First-principles data

Calculations on MgMn2Ni3As3 (Imm2) with DFT-r2SCAN yield a volume of 15 Å³/atom.